Computed values

At the r2SCAN on HSE06 geometries level, S on N's site next to a vacancy of Al in wurtzite AlN (space group P63mc) (charge -1, spin 1/2, about C1 symmetry, nucleus: Al with 3 N at 1.86 to 1.88 Å and 1 S at 2.23 Å, 5.16 Å from the atom with the most spin) (remark: rough, as it's sensitive to the k-mesh; the isotropic part lacks core polarization) shows a ²⁷Al isotropic hyperfine coupling constant of 4.52 MHz and an axial part b of the aluminum-27 hyperfine interaction (A∥ = A_iso + 2b) of 1.66 MHz.

According to harmonic transition-state theory on r2SCAN+rVV10//rev-vdW-DF2, the reaction CH3CH(CH3)OH* → CH3CH(CH2)OH* + H* on Rh(111) precovered with 1.3 hfac per nm² (1.57 nm² cell, hfac: hexafluoroacetylacetonate) (remark: the same calculation in rev-vdW-DF2 missed its lab check on clean surfaces' barriers; the slab's lower magnetic state isn't used; may be too fast, as any rise to the separated fragments isn't counted) has a log10 k_fwd (s⁻¹) at 200 °C of 8.0, a log10 k_fwd (s⁻¹) at 300 °C of 8.9 and a log10 k_fwd (s⁻¹) at 400 °C of 9.4.

At the r2SCAN on r2SCAN+rVV10 geometries level, intact adsorbed N2H4 on α-cristobalite SiO2(101) with 4.9 F per nm² (coverage 0.61 per nm²) shows a ΔE_vac (adsorbate-covered minus adsorbate-free surface) of -0.98 eV.

At the harmonic transition-state theory on rev-vdW-DF2 level, the transfer of one O atom from adsorbed CH3NC(CH3)(O)NCH3 to the Co(0001) surface to leave adsorbed Me-amd (Me-amd: N,N'-dimethylacetamidinate) (remark: this method missed its lab check on barriers) shows a log10 k_fwd (s⁻¹) at 200 °C of 11.9, a log10 k_fwd (s⁻¹) at 300 °C of 12.2, a log10 k_fwd (s⁻¹) at 400 °C of 12.4 and a log10 of the reverse rate coefficient in s⁻¹ per surface site at 300 °C, for unit coverages of the reacting species of -0.4.

According to rev-vdW-DF2 on r2SCAN+rVV10 geometries, one O atom on free-standing graphene with a six-atom hole (one ring) whose 6 rim atoms are replaced by O (remark: barely checked against measurements) has a binding energy E_b at the lowest-energy site (with respect to the isolated atom, positive for binding) of 3.63 eV, a ΔE relative to ½ O2, deepest site of -0.56 eV and an energy of the deepest site relative to adsorption on the pristine sheet of -1.45 eV.

According to LAK on r2SCAN geometries, F-43m BAs with [O_As] = 2.3×10²¹ cm⁻³ (6.25% of As sites) (periodic neutral dopants on C_2v sites, pristine r2SCAN cell, no SOC) (remark: not checked against measurements; the valence band edge is ill-defined) has a calculated lowest majority-spin in-gap impurity band centre, E − E_VBM of 0.20 eV, a calculated bottom of the lowest in-gap impurity band (majority spin) above the VBM of 0.01 eV, a calculated top of the lowest majority-spin impurity band in the gap above the valence band edge of 0.34 eV, a fractional occupation of the lowest-energy majority-spin impurity band in the gap of 100 %, a localization on O of the lowest majority-spin impurity band in the gap of 6 % and an O-neighbor weight of the lowest impurity band in the majority-spin gap of 47 %.

According to ωB97M-V/SMD//B3LYP-D4 with no outer waters, aqueous [Bi(NO3)(OH)(H2O)5]⁺ (distorted pentagonal bipyramidal, singlet, ligand bound by 1 O; ligand, in any protonation state: nitrate) has a Bi partial atomic charge (IAO) of 1.80 e, a net charge on the NO3 ligand from IAO population analysis of -0.85 e, an average IAO charge per water ligand of 0.12 e, an intrinsic atomic orbital (IAO) charge of the hydroxo ligand of -0.54 e and a highest IAO charge on any H atom of 0.432 e.

According to r2SCAN+rVV10, polar orthorhombic (Pca21) ZrO2 with Sc on 12.5% of the cation sites and compensating vacancies on 3.12% of the O sites ((001) film at +2% biaxial strain, one quasi-random Zr28Sc4O62 cell) (remark: the polar phase is strongly distorted) has a volume per cation of 34.77 Å^3, an average polar anion displacement relative to the fluorite structure of 0.206 angstrom and a mean in-plane stress (tensile positive) of 7.4 GPa.

At the r2SCAN on PBEsol geometries level, a random distribution of V on the Mo sublattice of cubic Mo (space group Im-3m, cubic) (25.0 defects per 100 lattice sites) shows a density of states at the Fermi level of 0.49 states/(eV atom).

At the DD-PBE0 on HSE06 geometries level, Fe on La's site in hexagonal La2O3 (space group P-3m1) (charge +3, spin 2, about C1 symmetry, nucleus: O with 1 Fe at 1.71 Å and 3 La at 2.63 to 2.87 Å, 1.71 Å from the atom with the most spin) (remark: this charge is never the stable one; a lower, rearranged state exists) shows a ¹⁷O A_iso of -9.10 MHz, an axial component of the ¹⁷O hyperfine tensor, (A∥ − A_iso)/2 of 8.56 MHz, a quadrupolar coupling constant χ of oxygen-17 of -6.02 MHz and a spin-up minus spin-down electron count in the atom's Voronoi cell of 0.149 electrons.

At the r2SCAN+rVV10 level, iPrOH adsorbed on hydroxylated β-Ga2O3(010), with 5.8 terminal OH and 5.8 bridging OH per nm² (coverage 0.73 per nm², intact) shows a surface distortion energy of 0.37 eV, a molecular deformation energy on adsorption of 0.05 eV, an interaction energy of the deformed adsorbate and surface of -1.61 eV and a non-local dispersion part of the adsorption energy of -0.36 eV.

At the optB88-vdW//rev-vdW-DF2 level, the reaction Ru(chd)(CO)3* → Ru(chd)(CO)2* + CO* on Ru/Si-terminated CsCl-type RuSi(110) precovered with 12.9 Si per nm² (1.7 nm² cell, chd: 1,3-cyclohexadiene) (remark: the same calculation in rev-vdW-DF2 missed its lab check on clean surfaces' barriers; the clean surface was searched harder than the layer; it binds differently on the clean surface) shows a transition-state destabilisation relative to the clean surface, both energies referenced to the gas (positive = less stable) of 1.62 eV.